Calculated properties

We ran PET-OMat-S (machine-learned potential) on BiNb2SbS4 (P-3m1) (+1% (0001) biaxial strain, out-of-plane dimension fixed) and found that its energy relative to the unstrained structure is 2.882 meV atom⁻¹ and its mean in-plane normal stress in the tension-positive convention is 2.077 GPa.
We ran PBE+D3(BJ) on ordered AlSe0.5S0.5 (P-6m2) (-2.25% (0001) biaxial strain, out-of-plane dimension fixed) and found that its computed band gap Eg is 1.3 eV.
When 1T-RhTe2 (P-3m1) is calculated with MACE-MPA-0 (machine-learned potential), the min. optical phonon freq. at Γ (imag. as negative) is 109.3 cm^-1.
We ran PET-OMat-S (machine-learned potential) on Mg3Ag2Se4 (P-43m) and found that its aggregate compressional wave velocity VP is 3.818 km s⁻¹, its transverse elastic wave velocity in the polycrystal is 1.645 km s⁻¹ and its θD from the mean sound velocity is 187.1 K.